Crystal, Space group, Case, Functional, Remark, Result, experiment
InSiTe3, P-31m, "Li substitutional on In, 1 in 6", HSE06+D3(BJ), doubtful: it includes the strain energy of another functional's geometry, substitution energy 0.73 eV, -
CaPt2In7, I4/mmm, "neutral vacant In site (12-fold site), 30-atom cell", r2SCAN+SOC, -, density of states within about 0.4 eV of the Fermi level 0.406 states/eV per atom, -
BaMnRhP2(100), I-4m2, 5.9 Å film, DFT-HSE06, -, net moment 0.66 μB per atom, -
Nb2PdAl3(10-10), P6_3/mmc, 4.5 Å film, vdW-DF-C09, doubtful: it includes the strain energy of another functional's geometry, surface energy 2.43 J/m², -
Ca3RhIn3Ge2(10-10), P-62m, 12.7 Å film, DFT-PBEsol, -, surface energy 0.96 J/m², -
NdSF, P4/nmm, -, DFT-PBEsol, -, largest spin moment on one atom 2.872 μB, -
Y5Ga2Sn, Fmmm, "In substituting for Sn, 1 in 4", DFT-r2SCAN, -, substitution energy 0.72 eV, -
alpha-Ti, P6_3/mmc, -, DFT-PBEsol, -, lattice constant a 2.900 Å; lattice constant c 4.593 Å, "a = 2.95, c = 4.72 Å"
La2PbSnO6, R3, -, DFT-HSE06, -, hole mass (harmonic mean over directions) 1.850 m_e, -
Fe3Ir(100), Pmmn, 6.0 Å film, MS-PBEl, -, spin polarisation near the Fermi level -19.81 %; largest spin moment on one atom 2.731 μB, -
Zr3Ti2TaN6, C2/m, -, r2SCAN+SOC, -, density of states within about 0.4 eV of the Fermi level 0.394 states/eV per atom, -
Ag5Cu2, I4/mmm, "neutral Ag vacancy (site 3 of 3), 35-atom cell, Ag-rich", vdW-DF-cx, doubtful: it includes the strain energy of another functional's geometry, defect formation energy 1.22 eV, -
Ta3Au2, I4/mmm, -, DFT-r2SCAN, -, lattice constant a 3.380 Å; lattice constant c 15.36 Å, -
RaCrS2(100), P4/nmm, 9.2 Å film, optPBE-vdW, -, density of states within about 0.2 eV of the Fermi level 0.357 states/eV per atom; spin polarisation near the Fermi level 99.95 %; largest spin moment on one atom 3.594 μB, -
Pt6Cu5, P1, "Zn substitutional on Cu (site 4 of 5), 1 in 15", MACE-MPA-0 (machine-learned potential), -, substitution energy -0.73 eV, -
RuCuZn2, Fm-3m, -, DFT-PBEsol, -, lowest optical phonon at the zone centre (negative if imaginary) 166.9 cm⁻¹, -
monoclinic HfO2, -, "Cd substitutional on Hf, 12.5% Cd", SCAN+rVV10, -, net spin moment of the cell 2 μB; largest spin moment on one atom 0.466 μB, -
Ni2VPO7, Cm, -, HLE17, -, largest spin moment on one atom 1.631 μB, -
ordered CrTa0.5Nb0.5C2(11-20), R-3m, 7.7 Å film, HISS, doubtful: it includes the strain energy of another functional's geometry, surface energy 3.89 J/m², -
L12 Fe3Pt, Pm-3m, "Ge substituting for Fe, 1 in 24", DFT-r2SCAN, "doubtful: the cells may differ in a second way, such as a distortion that only some of them made, so their differences needn't come from the stated change", change in volume per atom 0.255 %, -
ordered Sr2Al2.5Ga0.5, Amm2, -, AM05, -, density of states within about 0.4 eV of the Fermi level 0.675 states/eV per atom, -
Ir4RhAl5, P4/mmm, -, rMS-RPBEl, doubtful: it includes the strain energy of another functional's geometry, energy of formation -1.02 eV per atom, -
Sr2AuIn6, P-3m1, "Sn substitutional on In, 1 in 36", r2SCAN+rVV10, "doubtful: the k-mesh, or the interpolation on it, may be too coarse", substitution energy -0.13 eV, -
HfZr2S4Se2, P-3m1, "As substituting for Se, 1 in 8", HSE06+D3(BJ), -, calculated widest gap near the Fermi level 0.595 eV; calculated gap between filled and empty levels 0.000 eV, -